First-principles data

* GaN, complex formed by a Fe-on-Ga substitution and a B-on-Ga substitution, charge +1, spin 3, about C1 symmetry, nucleus: Ga with 4 N at 1.94 to 1.96 Å, 3.18 Å from the atom with the most spin: DD-PBE0 on HSE06 geometries (remark: a state with opposed spins is lower; not HSE06's ground state) quadrupole coupling eQVzz/h of ⁶⁹Ga 5.74 MHz, net spin on the atom (in its Voronoi cell) 0.010 electrons
* β-Ga2O3 in C2/m, In on Ga's site next to a vacancy of Ga, charge -1, spin 1, on the Ga site with 4 O at a mean 1.84 Å and the Ga site with 6 O at a mean 2.00 Å, about Cs symmetry, nucleus: Ga with 6 O at 1.91 to 2.09 Å, 1.98 Å from the atom with the most spin, mean of 2 alike: DD-PBE0 on HSE06 geometries quadrupole coupling eQVzz/h of ⁶⁹Ga 12.4 MHz, net spin on the atom (in its Voronoi cell) -0.006 electrons